First-principles data

| Formula | Space group | Case | Functional | Remark | Total magnetization of the cell [μB] | Maximum spin magnetic moment on a single atom [μB] |
|---|---|---|---|---|---|---|
| YLuF$_6$ | No. 225 | V$_{\mathrm{F}}^{0}$ center, 32-atom cell | LAK | doubtful | 0.000 | 0.000 |
| CuHg$_2$GaSe$_4$ | No. 82 | Ni$_{\mathrm{Ga}}$ center, 1 in 5 | PBEsol | doubtful: the moment doesn't fit the electron count, so bands are partly filled on this k-mesh | 1.956 | 0.864 |
| Ni2B2ClF9 | P1 | middle pair | vdW-DF-cx | not the ground state | 8 | 1.732 |
| C40 chromium disilicide | No. 180 | Mn$_{\mathrm{Si}}$ center, 1 in 18 | r2SCAN | - | 4.976 | 3.321 |